{"compound": "the reaction CH3CH2I* → C2H5* + I* on Ir(111) precovered with 7.8 CO per nm²", "system": "1.03 nm² cell", "method": "r2SCAN+rVV10//rev-vdW-DF2", "remark": "the same calculation in rev-vdW-DF2 missed its lab check on clean surfaces' barriers; the layer rearranges into a higher form than its reference, and a lower one may exist; the barrier may be too high, as the path starts above the reactants' lowest state; further bonds break past the saddle", "activation barrier from the adsorbed reactant [eV]": 0.75, "reverse activation barrier from the separately adsorbed products [eV]": 1.69}
{"compound": "reaction Ru(cymene)(tmm)* → Ru(cyclo[C(CH(CH3)2)CHCHC(CH2)CHCH])(tmm)* + H* on Ru(0001) precovered with 7.5 CO per nm²", "system": "1.59 nm² cell, cymene: p-cymene, tmm: trimethylenemethane", "method": "r2SCAN+rVV10//rev-vdW-DF2", "remark": "the same calculation in rev-vdW-DF2 missed its lab check on clean surfaces' barriers", "activation barrier from the adsorbed reactant [eV]": 0.51, "energy of the transition state less that on the clean surface, both relative to the gas [eV]": 0.21}
{"compound": "HCOOH* → HCOO* + H* on Mo(110) precovered with 2.9 (CH3)3CN/nm²", "system": "supercell area of 1.75 nm²", "method": "optB88-vdW//rev-vdW-DF2", "remark": "the same calculation in rev-vdW-DF2 missed its lab check on clean surfaces' barriers", "activation barrier from the adsorbed reactant [eV]": 0.46, "reverse activation barrier from the separately adsorbed products [eV]": 1.91}
{"compound": "reaction RhCp(CO)2* → Rh(CO)2* + (Cp)* on Rh(111) precovered with 5.7 CO per nm²", "system": "supercell area of 1.57 nm²", "method": "r2SCAN+rVV10//rev-vdW-DF2", "remark": "the same calculation in rev-vdW-DF2 missed its lab check on clean surfaces' barriers; DFT didn't follow the whole path; the slab's lower magnetic state isn't used", "activation barrier from the adsorbed reactant [eV]": 0.70, "energy of the transition state relative to the gas-phase reactant [eV]": -3.22}